Calculated properties

## amorphous InGaZnO4, O atom (bonded to 2 Ga and 1 Zn at 1.83 to 2.12 Å), defect-free, quenched sample 2
HSE06 on r²SCAN geometries results
remark: such values missed their lab check; a learned potential made the glass
quadrupole coupling C_Q of ¹⁷O: 4.57 MHz